Simulation summary

When a neutral vacant S site (Va_S) in Na2SO3 (space group P-3, no. 147) (36-atom simulation cell, with respect to the elemental phases) is calculated with r²SCAN, the formation energy E_f is 9.86 eV.

When a neutral Se-on-Au antisite defect (Se_Au) in AuCs5O2Se (space group P4/mmm, no. 123) (36-atom simulation cell, with respect to the elemental phases) is calculated with HSE06 (remark: doubtful: it includes the strain energy of another functional's geometry), the formation energy E_f is 0.31 eV.

We ran r²SCAN on a neutral vacant Na site (Va_Na) in InNaK2Br4 (space group P2/m, no. 10) (32-atom simulation cell, with respect to the elemental phases) and found that its formation energy E_f is 3.27 eV.

We ran r²SCAN on a neutral vacant Sc site (Va_Sc) (next to 6 Sc and 6 Y) in Sc3Y5 (space group P4mm, no. 99) (supercell of 32 atoms, under scandium-rich conditions) and found that its formation energy E_f is 1.50 eV.

When a neutral Zr vacancy in ZrTa4C5 (space group I4/mmm) (50-atom cell, from the pure elements) is calculated with r2SCAN+SOC, the formation energy E_f is 5.63 eV.

We ran BEEF-vdW on neutral interstitial H (H_i) in Hf2N (space group Pnnm, no. 58) (supercell of 24 atoms, under nitrogen-rich conditions) (remark: doubtful: it includes the strain energy of another functional's geometry) and found that its formation energy E_f is -0.35 eV.

We ran rev-vdW-DF2 on a neutral vacant Al site (Va_Al) (4-fold site) in AlGa3N2P2 (space group P1, no. 1) (32-atom simulation cell, with respect to the elemental phases) (remark: doubtful: it includes the strain energy of another functional's geometry) and found that its formation energy E_f is 2.36 eV.

We ran PET-MAD-S 1.6 (machine-learned potential) on a neutral vacant Zr site (Va_Zr) in a sheet of SnZrS4 (36-atom simulation cell, with respect to the elemental phases) and found that its formation energy E_f is 7.45 eV.

When a neutral V-on-Mo antisite (site 1 of 3) in VMo3Ge5Si3 (space group Pm) (24-atom cell, from the pure elements) is calculated with PBEsol, the formation energy E_f is 0.27 eV.

When a neutral vacant Si site (Va_Si) (site 3 of 5) in Sn5Ge2Si5 (space group P3m1, no. 156) (36-atom simulation cell, with respect to the elemental phases) is calculated with PBEsol, the formation energy E_f is 1.36 eV.

When a neutral Mg-on-Hf antisite defect (Mg_Hf) in HfY2MgO6 (space group R3, no. 146) (40-atom simulation cell, with respect to the elemental phases) is calculated with r²SCAN (remark: doubtful), the formation energy E_f is 8.12 eV.

We ran r²SCAN on a neutral vacant Si site (Va_Si) (site 6 of 6) in ordered Sn0.3Ge0.1Si0.6 (space group Cm, no. 8) (30-atom simulation cell, with respect to the elemental phases) and found that its formation energy E_f is 1.92 eV.

We ran PBEsol on neutral interstitial O (O_i) in PtSn3S5Te3 (space group Cm, no. 8) (24-atom simulation cell, with respect to the elemental phases) (remark: doubtful: it includes the strain energy of another functional's geometry) and found that its formation energy E_f is -1.16 eV.

When a neutral Ti vacancy in HfTiN2 (space group P63/mmc) (32-atom cell, from the pure elements) is calculated with r²SCAN, the formation energy E_f is 3.57 eV.

We ran PBEsol on a neutral Zr-on-Co antisite defect (Zr_Co) (site 4 of 4) in Co8NbZr3 (space group Cm, no. 8) (36-atom simulation cell, with respect to the elemental phases) and found that its formation energy E_f is 1.23 eV.

We ran r²SCAN on a neutral Hg-on-Cu antisite defect (Hg_Cu) in HgCu2O4 (space group I4_1/amd, no. 141) (28-atom simulation cell, with respect to the elemental phases) and found that its formation energy E_f is 2.01 eV.